Computed values

BLYP run on Rh [Fm-3m], (311) surface, 9.1 Å film finished: workfunction = 4.40 eV [experiment: Rh (fcc, Fm-3m): work function = 4.98 eV (298 K)]
DFT-r2SCAN run on half-Heusler BiCoZr, (1 1 0) surface plane, 6.6 Å film finished: ionization potential (IP) = 4.00 eV
DFT-r2SCAN run on rock-salt SnTe [Fm-3m, cubic] finished: lattice parameter a = 6.370 Å [experiment: a = 6.298 Å (cubic)]
r2SCAN+D3(BJ)-ATM run on ordered GaP₀.₂As₀.₈ [R3m, rhombohedral], (11-20) surface plane, 6.0 Å film finished: conduction band minimum below the vacuum level = 4.73 eV